Calculations on RbW3Cl9 (rubidium tungsten chloride) (P-3, #147) with r2SCAN+U yield a mean vibrational wavenumber of the Rb sublattice of 52 cm⁻¹, a mean vibrational wavenumber of the W sublattice of 127 cm⁻¹ and a mean vibrational wavenumber of the Cl sublattice of 203 cm⁻¹.